At the DD-PBE0 on HSE06 geometries level, the (Pt(Si)–Zn(Si)) defect complex in Si (elemental silicon) (charge -1, spin 1/2, about Cs symmetry, nucleus: Pt with 3 Si at 2.32 to 2.34 Å and 1 Zn at 2.54 Å, part of the defect and with the most spin) (remark: transition-metal guests' couplings missed their lab check; sensitive to the k-mesh; rough, as it's sensitive to the k-mesh; the orbital term is left out, and may be large) shows an axial component (A∥ − A_iso)/2 of the ¹⁹⁵Pt hyperfine tensor of 223 MHz.